formula; space group; theory; average distance from the P site to its 5 nearest neighbors [Å]
monoclinic PS2; C2/m; HSE06+D3; 2.390